First-principles data

[revTPSS] YCu3Sb2 (P-3m1) (remark: doubtful: it includes the strain energy of another functional's geometry): formation energy = -0.35 eV per atom